Simulation summary

At the PBEsol level, Ag2CdSe3SiTe [No. 8] (at 1.5 GPa) shows a CBM effective mass of 0.07 m_e. At the r2SCAN level, Ba2BiLi2Sb [No. 187] (+1.5% shear strain between [0001] and [11-20]) (remark: doubtful) shows a CBM effective mass of 0.37 m_e.